First-principles data

- CsRbAg$_2$SSe (space group Amm2): DFT-LDA computed bandgap energy 1.50 eV
- Cs2NaAlI6 (space group P-3m1): hybrid DFT (HSE06) computed bandgap energy 2.81 eV
- Sr$_3$Ca$_3$As$_4$P$_2$ (space group P$\bar{6}$2m): r2SCANh computed bandgap energy 0.90 eV
- NiCu (space group Pm$\bar{3}$m): hybrid DFT (HSE06) computed bandgap energy 0.00 eV
- HfSnSe4 (space group C2/m), on the lattice of HfSnS4: TM computed bandgap energy 0.00 eV
- HfSn$_4$S$_7$Se$_3$ (space group P3m1): r2SCAN0 computed bandgap energy 2.37 eV
- Y$_6$NbO$_{12}$ (space group R$\bar{3}$): SOGGA computed bandgap energy 0.00 eV
- CuAlTe2 (space group I-42d), +1.5% biaxial strain in the (001) plane: B3LYP computed bandgap energy 2.43 eV; vs expt.: unstrained CuAlTe2 (I-42d): band gap 2.06 eV (approximate)
- Ca3HfGeO7 (space group I4mm): hybrid DFT (HSE06) computed bandgap energy 4.62 eV
- NaHSe (space group P4/nmm): LC-ωPBE computed bandgap energy 8.30 eV
- KCuH$_3$ (space group I4/mmm): HSEsol computed bandgap energy 1.47 eV
- GeSeTe, isolated sheet, -1% biaxial strain in its plane: SOGGA computed bandgap energy 0.00 eV